## monoclinic YSc₂In₃Te₆ (space group C2/m), I_Te center (site 1 of 2), site fraction 1/18
HSE results
theoretical largest gap near EF: 0.326 eV
theoretical ε(lowest unoccupied) − ε(highest occupied): 0.000 eV